First-principles data

Formula; Space group; Case; Functional; Result; measured
MnCo5Ga4; P4/mmm, no. 123; -; r2SCAN meta-GGA; bulk modulus 177 GPa; -
Ba3Zn2As4; C2/m, no. 12; (20-1) face; r2SCAN+rVV10; ionization potential 2.16 eV; -
LuMoO4; C2/c; temperature: 300; Boltzmann equation in the hybrid HSE06; "mean width of the phonons, as a share of their frequency, at 300 K by the Boltzmann equation in HSE06 2.13 %; share of the lattice thermal conductivity that is tunnelling between modes at 300 K by the Boltzmann equation in HSE06 6.19 %"; -
Y3GaO6; Cmc21, no. 36; -; r2SCAN meta-GGA; formation energy -3.45 eV/atom; -
In3AlAs4; P-43m, no. 215; -; r2SCAN+rVV10; volume 26.6 Å³/atom; -
tetragonal La4310; -; -; r2SCAN, from the optical spectrum; plasma energy of the free electrons 2.28 eV; -
Al5As3Se3; Pmm2; -; r2SCAN meta-GGA; "density 3.74 g/cm³; energy above competing phases 6 meV/atom; cohesive energy 3.90 eV/atom"; -
manganese tungstate (MnWO4); P2/c, no. 13; -; r2SCAN+U+rVV10, with HSE06's ε∞; static dielectric constant 14.8; static permittivity = 16.5 (298 K, component eps33, 5-500 kHz)
Bi3Se2S; P-3m1, no. 164; -; r2SCAN+D4; theoretical band gap 0.00 eV; -
CuBS2; I-42d, no. 122; -; a learned potential, quasi-harmonic to first order, on a structure that the potential relaxed and DFT didn't; "mean linear thermal expansion at 300 K by a learned potential 7.9 10⁻⁶/K; mean linear thermal expansion from 300 to 1000 K by a learned potential 9.4 10⁻⁶/K; mean Grüneisen parameter at 300 K by a learned potential 1.245; thermal pressure coefficient at 300 K by a learned potential 2.82 MPa/K; thermal expansion along a at 300 K by a learned potential 12.8 10⁻⁶/K; thermal expansion along b at 300 K by a learned potential 12.8 10⁻⁶/K"; -
Bi3(TeO6)(BO3); P63, no. 173; gap: own; r2SCAN with the gap of HSE06, with independent particles; "highest principal long-wave refractive index 2.11; energy of the single oscillator that stands for its dispersion 7.8 eV"; -
CaLa2Sb2; I4/mmm; -; r2SCAN+rVV10; magnetic moment 0.00 μB/atom; -
BTGS (Ba3Ga3TaSi2O14); P321, no. 150; -; r2SCAN meta-GGA; magnetic moment 0.00 μB/atom; -
CdZn3Te4; P-43m, no. 215; -; G₀W₀@r2SCAN; lifetime of electrons 15 eV above the conduction bottom by G0W0 0.56 fs; -
Cu11Mn13O32; R32; -; r2SCAN+U; formation energy -1.50 eV/atom; -
silicon pyrophosphate (SiP2O7); P63/m, no. 176; -; HSE06 hybrid DFT; theoretical least direct gap 8.19 eV; -
NiAuBi2; P-3m1, no. 164; -; r2SCAN+rVV10; bulk modulus 95 GPa; -
Tb3Co2Ge4; C2/m, no. 12; -; r2SCAN meta-GGA; volume 18.9 Å³/atom; -
Ca10InNb5O24; P1, no. 1; -; MPB, on r2SCAN with the gap of HSE06; shortest wavelength at which a waveguide's dispersion is anomalous 628 nm; -
Zr6C2N; C2/m, no. 12; spin-orbit: if heavy; isotropic Eliashberg theory in r2SCAN; superconducting temperature by isotropic Eliashberg theory 3.4 K; -
Fe8Ni; I4/mmm, no. 139; -; r2SCAN+DMFT at 600 K with a fixed double counting; "resistivity's change with a tenth of the assumed scattering rate 10 %; paramagnet's power factor at 600 K by DMFT 0.0 μW/(cm K²); paramagnet's electronic thermal conductivity at 600 K by DMFT 20.2 W/(m K)"; -
NiV2Te2O10; P-1, no. 2; -; r2SCAN+U; "density 5.35 g/cm³; energy above competing phases -9 meV/atom"; -
Al2Te2Se; Cc, no. 9; temperature: 300, mass of: Al, mass: 114.8; Boltzmann equation in r2SCAN+rVV10, with Al's mass set to 114.8; "share of the lattice thermal conductivity that is tunnelling between modes at 300 K by the Boltzmann equation in r2SCAN, with one element's mass changed 1.68 %; share of the heat-carrying phonons' scattering that is by four-phonon collisions at 300 K by the Boltzmann equation in r2SCAN, with one element's mass changed 10.7 %; free path beyond which half of the heat is carried at 300 K by the Boltzmann equation in r2SCAN, with one element's mass changed 76.3 nm; lattice thermal conductivity along a at 300 K by the Boltzmann equation in r2SCAN, with one element's mass changed 4.41 W/(m K); lattice thermal conductivity along b at 300 K by the Boltzmann equation in r2SCAN, with one element's mass changed 3.32 W/(m K); lattice thermal conductivity along c at 300 K by the Boltzmann equation in r2SCAN, with one element's mass changed 4.84 W/(m K)"; -
Mg3GeN3; R-3, no. 148; -; G0W0 with spin-orbit coupling; theoretical band gap 3.47 eV; -